Q: What does WC give for tetragonal NaInSi (P4/nmm) (on the lattice of NaAlSi)?
A: The density of states within about 0.2 eV of the Fermi level is 0.220 states/eV per atom.

Q: What does PBEsol give for tetragonal RbIn4I5 (I4/m) (+0.75% biaxial strain in the (001) plane) (remark: without LO-TO splitting)?
A: The top optical phonon is 113 cm⁻¹.

Q: What does PBEsol give for La4PAsSb2 (P2/m)?
A: The volume is 30 Å³ per atom.

Q: What does HISS give for orthorhombic La3CuGe3 (Imm2) (-3% biaxial strain in the (001) plane)?
A: The volume is 24 Å³ per atom.